Relaxed structures from a DFT study of Si2H6 adsorbed on Co/Si-terminated CoSi(100) precovered with 1.9 (Cp) per nm²

They can include metastable forms and reference structures, such as a clean host or a free molecule. Learned potentials proposed many of the starting structures, and made any amorphous part.

A slab (C15Co64H21Si66), relaxed in rev-vdW-DF2 with the first 64 atoms held:
166
Lattice="12.4992 0 0 0 12.4992 0 0 0 27.5" pbc="T T F"
Co 0 2.219 6
Co 6.25 2.219 6
Co 3.125 5.344 6
Co 9.374 5.344 6
Co 0 8.469 6
Co 6.25 8.469 6
Co 3.125 11.594 6
Co 9.374 11.594 6
Si 0.983 0 6.055
Si 7.232 0 6.055
Si 4.107 3.125 6.055
Si 10.357 3.125 6.055
Si 0.983 6.25 6.055
Si 7.232 6.25 6.055
Si 4.107 9.374 6.055
Si 10.357 9.374 6.055
Si 4.687 0.58 6.874
Si 10.937 0.58 6.874
Co 2.468 1.562 6.929
Co 8.718 1.562 6.929
Si 1.562 3.704 6.874
Si 7.812 3.704 6.874
Co 5.593 4.687 6.929
Co 11.842 4.687 6.929
Si 4.687 6.829 6.874
Si 10.937 6.829 6.874
Co 2.468 7.812 6.929
Co 8.718 7.812 6.929
Si 1.562 9.954 6.874
Si 7.812 9.954 6.874
Co 5.593 10.937 6.929
Co 11.842 10.937 6.929
Co 4.687 2.468 8.21
Co 10.937 2.468 8.21
Co 1.562 5.593 8.21
Co 7.812 5.593 8.21
Co 4.687 8.718 8.21
Co 10.937 8.718 8.21
Co 1.562 11.842 8.21
Co 7.812 11.842 8.21
Si 0.58 1.562 8.264
Si 6.829 1.562 8.264
Si 3.704 4.687 8.264
Si 9.954 4.687 8.264
Si 0.58 7.812 8.264
Si 6.829 7.812 8.264
Si 3.704 10.937 8.264
Si 9.954 10.937 8.264
Co 5.344 0 9.138
Co 11.594 0 9.138
Si 3.125 0.983 9.084
Si 9.374 0.983 9.084
Co 2.219 3.125 9.138
Co 8.469 3.125 9.138
Si 0 4.107 9.084
Si 6.25 4.107 9.084
Co 5.344 6.25 9.138
Co 11.594 6.25 9.138
Si 3.125 7.232 9.084
Si 9.374 7.232 9.084
Co 2.219 9.374 9.138
Co 8.469 9.374 9.138
Si 0 10.357 9.084
Si 6.25 10.357 9.084
Co 0.011 2.222 10.422
Co 6.26 2.213 10.419
Co 3.137 5.34 10.422
Co 9.386 5.347 10.418
Co 0.016 8.477 10.421
Co 6.261 8.479 10.426
Co 3.144 11.596 10.42
Co 9.399 11.599 10.42
Si 0.984 0.001 10.491
Si 7.236 0.009 10.489
Si 4.105 3.113 10.492
Si 10.355 3.115 10.493
Si 0.98 6.255 10.487
Si 7.231 6.252 10.495
Si 4.112 9.377 10.497
Si 10.362 9.368 10.494
Si 4.702 0.553 11.345
Co 2.473 1.523 11.32
Co 8.723 1.535 11.32
Si 1.568 3.697 11.282
Si 7.806 3.704 11.282
Co 5.604 4.664 11.302
Co 11.842 4.676 11.334
Si 4.693 6.821 11.304
Si 10.953 6.801 11.344
Co 2.485 7.778 11.301
Co 8.728 7.777 11.318
Si 1.578 9.935 11.296
Si 7.83 9.953 11.281
Co 5.611 10.936 11.341
Co 11.86 10.928 11.346
Si 10.954 0.553 11.35
Co 4.701 2.448 12.588
Co 10.947 2.445 12.591
Co 1.611 5.618 12.593
Co 7.863 5.627 12.611
Co 4.736 8.734 12.614
Co 10.958 8.692 12.586
Co 1.626 11.846 12.597
Co 7.882 11.877 12.593
Si 9.975 4.678 12.822
Si 3.732 10.926 12.829
Si 9.995 10.934 12.831
Si 0.585 1.514 12.857
Si 6.833 1.53 12.857
Si 3.739 4.665 12.855
Si 0.592 7.766 12.869
Si 6.865 7.796 12.853
Co 2.202 3.095 13.347
Co 8.478 9.349 13.347
Co 8.434 3.113 13.352
Si 0.101 4.004 13.44
Si 6.328 4.054 13.445
Co 5.338 6.194 13.408
Co 2.226 9.303 13.389
Si 6.391 10.283 13.447
Si 3.219 7.188 13.461
Si 0.119 10.245 13.459
Si 3.163 0.96 13.582
Si 9.409 0.976 13.587
Co 11.648 6.099 13.551
Si 9.427 7.201 13.587
Co 5.4 12.347 13.56
Co 11.66 12.341 13.563
C 10.712 5.945 15.448
C 4.424 12.199 15.448
C 10.69 12.182 15.441
C 3.347 0.738 15.574
C 9.591 0.696 15.574
H 10.57 4.879 15.625
C 9.583 6.923 15.582
H 4.225 11.143 15.627
H 10.515 11.121 15.618
C 5.668 0.347 15.666
C 11.919 0.356 15.672
C 11.921 6.657 15.672
H 0.39 6.199 15.872
H 6.597 12.326 15.896
H 0.359 12.352 15.896
H 8.631 0.39 16.005
H 2.387 0.458 16.022
C 5.396 1.724 16.042
C 4.047 1.943 16.043
H 8.617 6.589 15.979
C 11.614 1.718 16.077
C 10.259 1.903 16.077
C 11.574 8.008 16.074
C 10.213 8.15 16.082
H 3.554 2.9 16.227
H 6.163 2.47 16.253
H 12.364 2.471 16.323
H 9.735 2.834 16.299
H 12.301 8.784 16.317
H 9.659 9.062 16.308
H 6.8 4.366 17.79
H 8.485 2.905 18.728
Si 7.335 3.798 19.068
H 5.279 1.387 19.449
H 7.843 4.928 19.902
Si 5.678 2.602 20.218
H 4.473 3.459 20.425
H 6.197 2.181 21.554
